First-principles data

Calculations on La3Mg7Rh4 [C2/m] with r2SCAN meta-GGA yield a hyperbolic bandwidth of 0.00 eV and an average interband contribution to Im(ε) in the 800–2500 nm range of 45.